{"formula": "Σ = 5 (310) symmetric tilt boundary about [001] in fcc copper decorated with substitutional silver", "case": "one Ag atom per 0.20 nm² of boundary, pulled along its normal at 0 K with the lateral lattice held, 40-site bicrystal 3.6 Å across at its narrowest with boundaries 12 Å apart, strain counted from the clean bicrystal's length, tension positive", "xc": "RPBE", "normal stress (at 15.75% strain) [GPa]": 12.6, "normal stress (at 16.5% strain) [GPa]": 12.2}
{"formula": "a parallel bilayer of CdI2 in AbC AbC stacking", "case": "sites lettered from the bottom, anions in capitals", "xc": "optB86b-vdW", "remark": "not checked against measurements; sensitive to the choice of valence shells", "interlayer spacing between the facing atomic planes [Å]": 3.415}
{"formula": "one substitutional sulfur atom on the molybdenum sublattice 1.7 Å below the hexagonal MoSi2(10-11) surface terminated by silicon", "case": "S relaxes off the site", "xc": "RPBE on rescaled rev-vdW-DF2 geometries", "remark": "the same calculation in rev-vdW-DF2 missed its lab check on pure metals; metastable, as the impurity lies lower away from the site", "substitution energy (S taken from gaseous H2S minus H2, Mo returned to solid Mo) [eV]": 1.75, "segregation energy (from the like site 4.6 Å deep, negative if this site is favored) [eV]": -2.64}
{"formula": "(001) slab of Hf0.5Zr0.5O2 in the polar orthorhombic Pca2_1 phase between the LaO faces of shorted LaNiO3(001) electrodes", "case": "8 cation planes thick, ordered alloy, cubic perovskite LaNiO3 strained to fit the film, abrupt single-domain model, polarization counted from cubic fluorite", "xc": "PBEsol in Quantum ESPRESSO on r2SCAN+rVV10 geometries", "remark": "not checked against measurements; the electrode is strained by up to 6.2%; an electrode reconstructed", "out-of-plane electric field in the film (negative if it opposes the polarization) [MV/cm]": -2.0}
{"formula": "isolated slab with 6 metal-atom layers built from bulk P42/nmc ZrO2 in the (101) orientation", "case": "indexed on a 3.6 × 3.6 × 5.2 Å cell, bare, doped with 1 La for Zr and 1 F for O per 45 Å² cell, dopants in the outermost cation layer", "xc": "LDA on r2SCAN+rVV10 geometries", "remark": "not checked against measurements", "solution energy (taking up hexagonal La2O3 and HF and giving off monoclinic ZrO2 and H2O) [eV per La]": -2.910, "change on doping in the vacuum-level step (face near the dopants minus far face) [eV]": -0.41}
{"formula": "amorphous InGaZnO4 with 6.9 OH per nm²", "case": "band of the antisymmetric deformation of CH3 bonded to Si (6 modes per cell) at the reacting site after the step O-H* + SiMe3(NMe2) → O-SiMe3* + HNMe2, 1.2 nm² cell", "xc": "r2SCAN+rVV10", "remark": "not checked against measurements; one small patch, and a learned potential made the glass; the product may have lower forms", "infrared intensity (per cell, field normal to the surface) [km/mol]": 4.4}
{"formula": "Ge(100)-2×1 with the dangling bond of every dimer atom saturated by one H", "case": "etch step (*Ge)2GeI2 + HI(g) → (*Ge)GeI3 + *GeH (HI breaking the Ge-Ge back bond; once the site has reacted with 1 HI), 1.28 nm² cell", "xc": "HSE06-D3(BJ)//r2SCAN+rVV10 with a ωB97M-V cluster correction", "remark": "not checked against measurements", "adsorption energy before reaction (negative if bound) [eV]": -0.32, "reaction energy (from the separated reactants to the product) [eV]": -0.43}
{"formula": "migration of atomic oxygen into the Ru(10-15) stepped surface", "case": "the most weakly bound atom of an adsorbed layer of 14.8 O atoms/nm² (15 per cell), with the others left on the surface, from its most stable site up to 2.15 Å deep to that 2.15 to 4.3 Å deep", "xc": "RPBE + harmonic transition-state theory on rescaled rev-vdW-DF2 geometries and vibrations", "remark": "not checked against measurements", "log10 of the rate constant in s⁻¹ (200 °C)": -12.8, "log10 of the rate constant in s⁻¹ (300 °C)": -8.3, "log10 of the rate constant in s⁻¹ (400 °C)": -5.2}
{"formula": "acetic acid adsorbed on graphite(0001)", "case": "coverage 0.77 per nm², intact", "xc": "r2SCAN+rVV10", "adsorption energy (negative if bound) [eV]": -0.36}
{"formula": "O vacancy with added N near the amorphous HfO2/amorphous InGaZn4O7 interface", "case": "0.2 Å into the amorphous HfO2 from interface 1", "xc": "hybrid DFT (HSE06)", "remark": "one site in one model; this method missed its lab check", "isotropic N-14 hyperfine coupling of the atom with the most spin (charge state +3) [MHz]": 22.5}
{"formula": "structural model 2 of SiO2 on (001)-oriented Si", "case": "O atom (bonded to 2 Si at 1.60 to 1.63 Å with an angle of 137°; 2.6 Å from the defect's centre; 1.5 Å into the amorphous SiO2 from the interface) at interstitial H (charge +1; 0.3 Å into the Si from the interface) in a stack", "xc": "PBEsol ΔSCF on HSE06 geometries", "remark": "atoms' shifts narrowly missed their lab check; one small model of the interface", "core-level O 1s binding-energy shift (relative to the mean line inside the amorphous SiO2 without the defect) [eV]": 0.00, "initial-state part of the O 1s shift (relative to the mean line inside the amorphous SiO2 without the defect) [eV]": 0.97, "final-state (screening) part of the O 1s shift (relative to the mean line inside the amorphous SiO2 without the defect) [eV]": -0.97}
{"formula": "O vacancy with added N near the amorphous HfO2/amorphous Al2O3 interface", "case": "0.1 Å into the amorphous Al2O3 from interface 1", "xc": "HISS", "remark": "one site in one model; the glass itself may hold the carrier; the defect moves or rebonds away from this site; a nearby site is lower; a lower state of another sort isn't counted; includes a wider rearrangement of the stack; an unsure charge correction; its depth differs with its charge; the same calculation in HSE06 missed its lab check", "transition level above valence band of amorphous HfO2 (+5/+4) [eV]": 0.87}
{"formula": "coherent Si0.5Ge0.5/Si(001) heterostructure with Si0.5Ge0.5 strained to the substrate", "case": "Si atom (bonded to 2 Si at 2.37 to 2.49 Å and 1 Ge at 2.44 Å; 1.9 Å from the defect's centre; 3.6 Å into the Si0.5Ge0.5 from the interface) at a Si vacancy (charge -2; 4.9 Å into the Si0.5Ge0.5 from the interface) in a stack", "xc": "PBEsol ΔSCF on HSE06 geometries", "remark": "atoms' shifts narrowly missed their lab check; one small model of the interface; the frozen core made Si's shifts 12% too large in test molecules", "core-level Si 2p binding-energy shift (relative to the same atom without the defect) [eV]": -0.28, "initial-state part of the Si 2p shift (relative to the same atom without the defect) [eV]": 0.11, "final-state (screening) part of the Si 2p shift (relative to the same atom without the defect) [eV]": -0.39}
{"formula": "interstitial Rh in PSG, P/Si = 0.125", "case": "charge +1, mean over cells", "xc": "DD-PBE0 on r2SCAN geometries", "remark": "not checked against measurements; the glass is a bond-switching model", "barrier to migrate 10 Å from its lowest site [eV]": 1.32}
{"formula": "H interstitial near the interface of SiO2 on both c-plane faces of 4H-SiC (model no. 3)", "case": "3.1 Å into the amorphous SiO2 from interface 1, the Si face, (0001), of 4H-SiC against SiO2, bonded to 1 O at charge +1, bonded to 1 Si at charge -1", "xc": "hybrid DFT (HSE06)", "remark": "one site in one model; its rebonding leaves an atom further out short of a bond; the defect moves or rebonds away from this site", "net spin moment (charge state 0) [μB]": 1, "length of the H atom's shortest bond, to H (charge state 0) [Å]": 0.745, "intrinsic atomic orbital (IAO) charge of the H atom (charge state 0) [e]": 0.00, "largest Hirshfeld spin of one atom, on Si (charge state 0) [μB]": 0.60}
{"formula": "amorphous GeSe", "case": "reaction Ge-Se + HCl → Ge-Cl + H-Se of one molecule with one Ge-Se bond, at one 2.41 Å bond picked for a low transition state, with the attacked Ge bonded to 1 Se and 3 Ge, and the leaving Se to 2 Ge at an angle of 113° to the bond", "xc": "r2SCAN on r2SCAN+rVV10 geometries", "remark": "not checked against measurements; a learned potential made the glass", "energy of the molecule beside the bond before it reacts (relative to the free gas and the empty glass) [eV]": -0.30}